{"compound": "LiAlH₄(110) surface", "space_group": "P4̄3m", "system": "8.5 Å thick film", "method": "PBEsol", "surface energy [J/m2]": 0.23}
{"compound": "CdI2-type FeBr₂", "system": "free-standing 2D crystal, 1L", "method": "LDA (VWN)", "net magnetic moment [μB/atom]": 1.33}
{"compound": "Fe₃Ge(111) surface", "space_group": "Pm3̄m", "system": "6.3 Å thick film", "method": "LDA", "net magnetic moment [μB/atom]": 1.74}
{"compound": "ordered ZrNCl₀.₅Br₀.₅", "system": "free-standing 2D crystal", "method": "HSEsol", "calculated widest gap near the Fermi level [eV]": 2.757, "calculated gap between filled and empty levels [eV]": 2.757}